PW91 run on Li₂TaNbO₆ (R3) finished: mixing enthalpy with respect to R3c LiNbO₃ and R3c LiTaO₃ = 3.034 meV/atom